Calculations on F on N's site next to In on Ga's site in wurtzite GaN in P63mc (charge 0, atom: F with 3 Ga at 1.93 to 2.27 Å and 1 N at 2.50 Å, part of the defect) with r²SCAN yield a QTAIM atomic charge of F in the ground state of -0.85 e.